1. PdCu2Au intermetallic (space group P4/mmm), 197Au Mössbauer spectrum: r2SCAN Au Mössbauer ΔEQ 1.35 mm/s, EFG tensor eigenvalue Vzz for Au 12.8 ×10²¹ V/m², EFG asymmetry (Au) 0.00
2. ordered Ba2Mg0.5Zn0.5 (space group P4/mmm): r2SCAN mean Bader atomic volume of barium 45.5 Å^3, mean Bader atomic volume of magnesium 53.2 Å^3, mean Bader atomic volume of zinc 47.5 Å^3
3. iron germanide Fe2Ge (space group I4/mmm): r²SCAN+SOC μ_orb of Fe (spins ∥ c) 0.057 Bohr magnetons, Fe orbital moment for magnetization along the a axis 0.055 Bohr magnetons
4. TmNiBi intermetallic (space group F-43m): GW (G₀W₀@HSE06) (remark: 4f levels left out) theoretical smallest valence-to-conduction band separation at the same k-point 0.89 eV, theoretical energy gap including spin-orbit interaction 0.43 eV, theoretical direct gap Eg,dir with spin-orbit coupling included 0.87 eV
5. potassium cadmium beryllium fluoride KCdBe2F8 (space group C2/m): r²SCAN shifted to the HSE06 gap E_onset (direct absorption, α = 10/μm) 3.59 eV
6. barium mercury bismuth phosphide Ba2HgBiP (space group P2_1/m): r²SCAN+rVV10 EFG tensor eigenvalue Vzz for Hg 53.0 ×10²¹ V/m², EFG asymmetry (Hg) 0.56, Hg quadrupolar coupling magnitude 496 MHz, highest-frequency Hg NQR line 260 MHz
7. rutile (titanium dioxide), on the r2SCAN structure: r²SCAN with independent particles and G0W0's gap high-frequency dielectric constant 6.12 [observed: electronic permittivity = 7.37 (rutile, weighted mean over directions)]
8. Ti2FeCo3 (space group P-3m1): r²SCAN+SOC μ_orb of Ti (spins ∥ c) -0.014 Bohr magnetons, μ_orb of Fe (spins ∥ c) 0.053 Bohr magnetons, Ti orbital moment for magnetization along the a axis -0.014 Bohr magnetons, Fe orbital moment for magnetization along the a axis 0.052 Bohr magnetons
9. Y3ONS2 (space group C2/m), S on N's site: r²SCAN with HSE06 band edges (remark: further charges may be stable) (0/+) CTL above the VBM 3.16 eV, donor ionization energy (0/+) 0.07 eV
10. TaSe2 (tantalum diselenide) (space group P6_3mc): r²SCAN+rVV10 VLT (10 nm film) 61 %
11. ZrRhPtIn intermetallic (space group I-4m2): r2SCAN EFG tensor eigenvalue Vzz for Pt -7.91 ×10²¹ V/m², EFG asymmetry (Pt) 0.00
12. sodium uranium fluoride Na2UF8 (space group I4/mmm): GW (G₀W₀@r²SCAN) theoretical electronic band gap 6.26 eV
13. Hg2IrBr8 (space group C2/m): r²SCAN+rVV10 Ir quadrupolar coupling magnitude 413 MHz, highest-frequency Ir NQR line 207 MHz
14. BaPSb (space group P2_1/m): r²SCAN+rVV10 VLT (10 nm film) 40 %
15. Sc4IrPt3 intermetallic (space group Pmmm), 193Ir Mössbauer spectrum: r2SCAN Ir Mössbauer ΔEQ -1.01 mm/s, EFG tensor eigenvalue Vzz for Ir -6.33 ×10²¹ V/m², EFG asymmetry (Ir) 0.45
16. FO5PbSeV (space group Pbca), on the r2SCAN structure: G₀W₀@r²SCAN, plus r²SCAN's shift by spin-orbit coupling theoretical smallest valence-to-conduction band separation at the same k-point 4.65 eV
17. barium palladium nitride Ba6Pd2N (space group P2_1/c): r2SCAN transport spin polarisation -1 %
18. IrO8S2 (space group C2/m), 193Ir Mössbauer spectrum: r²SCAN+rVV10 Ir Mössbauer ΔEQ -4.92 mm/s, EFG tensor eigenvalue Vzz for Ir -29.4 ×10²¹ V/m², EFG asymmetry (Ir) 0.73
19. La2CoGa2 intermetallic (space group P-1): r2SCAN net magnetization 0.16 μB per atom
20. zinc manganese fluoride Zn2MnF6 (space group R3): r²SCAN+SOC MCA constant -0.0089 MJ/m³, magnetic anisotropy energy (MAE) -0.0064 meV per magnetic atom
21. BaAgNbS4 (space group P21/m): r²SCAN+SOC undoped conductivity σ divided by scattering time τ at 900 K 5.1e-05 ×10¹⁸ per Ω m s
22. B2Eu3O6 (space group C2/c): r²SCAN+SOC MCA constant 0.71 MJ/m³, magnetic anisotropy energy (MAE) 0.22 meV per magnetic atom
23. barium gallium tin hydride BaGaSnH (space group P3m1), boron substitutional on tin (B_Sn): HSE06 acceptor ionization energy (-/0) 0.18 eV, (-/0) CTL below the CBM 0.64 eV
24. C15 Ir2Y (space group Fd-3m): r2SCAN EFG tensor eigenvalue Vzz for Ir -21.8 ×10²¹ V/m², EFG asymmetry (Ir) 0.00, Ir quadrupolar coupling magnitude 430 MHz, highest-frequency Ir NQR line 215 MHz